Calculated properties

crystal; case; functional; remark; result
Si(111), with one Cl on each top Si atom; recoil ejection of Cl from the surface, kick 50° from the outward normal at a random open azimuth to the Cl atom, which has 1 Cl-Si bond to the surface and is outermost, 1.15 nm² cell at 0 K; PBEsol on r2SCAN geometries; the same calculation in r2SCAN missed its lab check on differences between elements' cohesive energies; frozen-atom removal energy (to take neutral Cl far away with every atom frozen) 4.29 eV
fluorinated α-Al₂O₃ (0001) with terminal and bridging F coverages of 5.1 and 5.1 nm⁻²; recoil ejection of F from the surface, F bonded to 3 Al atoms of the slab and 2.33 Å lower than the highest atom, initial velocity along the outward normal, 1.37 nm² supercell, T = 0 K; r2SCAN+rVV10 on r2SCAN geometries; not checked against measurements; frozen-atom removal energy (to take neutral F far away with every atom frozen) 8.00 eV
single WS₂ sheet; recoil ejection of S from the surface, S on top of the slab, bound to the surface by 3 S-W bonds, kicked 50° off the outward normal along a random unobstructed azimuth, 1.39 nm² lateral cell, 0 K; HSE06 on r2SCAN geometries; not checked against measurements; frozen-atom removal energy (to take neutral S far away with every atom frozen) 6.37 eV
(111) surface of copper, initially bare, with 13.7 nitrogen atoms added per square nanometer; recoil ejection of N from the surface, nitrogen at the very top of the slab, attached through 4 N–Cu bonds, recoiling perpendicularly outward, 0 K, 0.66 nm² cell; r2SCAN+rVV10 on r2SCAN geometries; the same calculation in r2SCAN missed its lab check on differences between elements' cohesive energies; frozen-atom removal energy (to take neutral N far away with every atom frozen) 5.77 eV
Si₀.₅Ge₀.₅(100)-(2×1) with one H on each dimer atom, then O added at 1.6 per nm²; recoil ejection of SiHO from the surface, outward normal recoil on the SiHO moiety as a whole, bridging ligands shared with neighbours included, surface coordination 2 Si-Ge/1 O-Si, Si 1.36 Å down from the highest atom, 1.22 nm² surface cell, 0 K; r2SCAN+rVV10 on r2SCAN geometries; not checked against measurements; frozen-atom removal energy (to take neutral SiHO far away with every atom frozen) 7.65 eV
initially bare Ge(100), with buckled dimers (p(2×2)), then modified (added F: 9.4 per nm²); recoil ejection of F from the surface, kick along the outward normal to the F atom, which has 1 F-Ge bond to the surface and is outermost, 1.28 nm² cell at 0 K; r2SCAN; this method missed its lab check on differences between elements' cohesive energies; frozen-atom removal energy (to take neutral F far away with every atom frozen) 4.95 eV
bare MgO(100) slab; recoil ejection of Mg from the surface, Mg bound to the surface by 5 Mg-O bonds and 0.04 Å lower than the top atom of the slab, kicked 50° off the outward normal along a random unobstructed azimuth, 1.41 nm² lateral cell, 0 K; HSE06 on r2SCAN geometries; not checked against measurements; frozen-atom removal energy (to take neutral Mg far away with every atom frozen) 11.43 eV
monoclinic HfO₂(1̄11), starting from the bare surface, with 2 F put in place of O at 3.1 per nm²; recoil ejection of HfF from the surface, HfF with its bridging ligands kicked collectively along the outward normal, 4 Hf–O + 2 Hf–F + 1 F–Hf bonds to the surface, Hf depth 1.78 Å below the top atom, cell area 1.31 nm², 0 K; r2SCAN; not checked against measurements; frozen-atom removal energy (to take neutral HfF far away with every atom frozen) 21.93 eV
(110) surface of tungsten, initially bare, with 7.1 chlorine atoms added per square nanometer; recoil ejection of WCl from the surface, kick along the outward normal to the entire WCl group with the ligands it shares with neighbours, 10 W–W, 1 W–Cl and 2 Cl–W surface bonds, W 1.93 Å beneath the top atom, cell area 0.85 nm², 0 K; PBEsol on r2SCAN geometries; the same calculation in r2SCAN missed its lab check on differences between elements' cohesive energies; frozen-atom removal energy (to take neutral WCl far away with every atom frozen) 11.81 eV
(110) surface of molybdenum, initially bare, with 7.2 fluorine atoms added per square nanometer; recoil ejection of MoF from the surface, kick along the outward normal to the entire MoF group with the ligands it shares with neighbours, 10 Mo–Mo, 1 Mo–F and 2 F–Mo surface bonds, Mo 1.40 Å beneath the top atom, cell area 0.84 nm², 0 K; RPBE on r2SCAN geometries; the same calculation in r2SCAN missed its lab check on differences between elements' cohesive energies; frozen-atom removal energy (to take neutral MoF far away with every atom frozen) 7.61 eV
bare GaN(101̄0) slab; recoil ejection of Ga from the surface, Ga bound to the surface by 3 Ga-N bonds and 0.26 Å lower than the top atom of the slab, kicked 25° off the outward normal along a random unobstructed azimuth, 0.99 nm² lateral cell, 0 K; r2SCAN+rVV10 on r2SCAN geometries; not checked against measurements; frozen-atom removal energy (to take neutral Ga far away with every atom frozen) 9.19 eV
GaAs(100)-(2×2), ending in As-S pairs; recoil ejection of As from the surface, kick along the outward normal to the As atom, which has 2 As-Ga and 1 As-S bonds to the surface and is outermost, 1.28 nm² cell at 0 K; RPBE on r2SCAN geometries; not checked against measurements; frozen-atom removal energy (to take neutral As far away with every atom frozen) 4.43 eV